## rhombohedral RbCl3 (space group No. 166), selenium incorporated on the chlorine sublattice (4-fold site), 1 of 24 replaced
DD-r2SCANH results
net spin moment of the cell: 1 μB
largest spin moment on one atom: 0.428 μB

## monoclinic CoHgC4N4S4 (space group No. 5), neutral hydrogen interstitial, periodic cell with 28 atoms
DFT (PBEsol) results
remark: doubtful: it relaxed to a cell whose proportions differ from the given one's by over 8%
net spin moment of the cell: 5 μB
largest spin moment on one atom: 2.224 μB

## trigonal Zr2Hf3S9Se (space group No. 156), phosphorus incorporated on the sulfur sublattice (site 7 of 9), 1 of 27 replaced
DFT (PBEsol) results
remark: doubtful
net spin moment of the cell: 0.108 μB
largest spin moment on one atom: 0.047 μB

## pinchite (Hg5O4Cl2), neutral mercury vacancy (site 1 of 3), periodic cell with 44 atoms
DFT (LDA) results
net spin moment of the cell: 0.000 μB
largest spin moment on one atom: 0.000 μB